Simulation summary

[HSE] α-alumina, defect pair of a Zr atom occupying an Al lattice site and a Hf atom occupying an Al lattice site, charge +1, spin 1/2, about C3 symmetry, nucleus: Al with 6 O at 1.81 to 2.01 Å, 3.65 Å from the atom with the most spin, mean of 3 alike: quadrupole coupling constant CQ(²⁷Al) = 2.62 MHz, ηQ = 0.58, local spin population from Voronoi analysis = 0.001 electrons, d-orbital spin population in the atom's PAW sphere = 0.001 electrons
[r2SCAN on HSE06 geometries] wurtzite AlN in P63mc, Ca on Al's site next to Ca on Al's site, charge 0, spin 1, about C1 symmetry, nucleus: Al with 4 N at 1.84 to 1.89 Å, 1.84 Å from the atom with the most spin, mean of 2 alike: quadrupole coupling constant CQ(²⁷Al) = 3.99 MHz, local spin population from Voronoi analysis = -0.004 electrons